Computed values

1. K$_2$CaBr$_4$, (100) slab, about 12 Å thick (on the ordered crystal's own axes), with I for the outermost Br: DFT (r2SCAN) ionisation energy 6.06 eV